* SnFe₃Mn₃Ge [P-6m2], superlattice with a 1 + 1 repeat: SCAN (remark: doubtful: it includes the strain energy of another functional's geometry) formation energy per atom 0.09 eV/atom
* ordered Sn₀.₅Si₀.₅O₂ [Pmn2₁]: DFT (r2SCAN) direction-averaged hole mass m_h (harmonic mean) 1.603 m₀
* tungsten aluminum boride MAB phase: DFT (PBEsol) (remark: doubtful: it includes the strain energy of another functional's geometry) formation energy per atom -0.34 eV/atom
* ordered W₀.₇₅Mo₀.₂₅ [P4₂/mmc]: DFT (PBE) formation energy per atom 0.08 eV/atom